r2SCAN+rVV10 predicts that the ligand transfer F* + SiHCl(CH3)2 → Cl* + SiHF(CH3)2, which hands Cl to a top Pb atom (originally bonded to 7 F) on β-PbF2(111) (1.35 nm² cell) has a r(Cl-Pb) at the TS, bond formed of 2.93 angstrom, a r(Si-F) at the TS, bond formed of 1.81 angstrom, a r(Si-Cl) at the TS, bond broken of 2.29 angstrom, a r(F-Pb) at the TS, bond broken of 2.74 angstrom and a lower bound on ν‡, the imaginary frequency at the saddle point of 72 1/cm.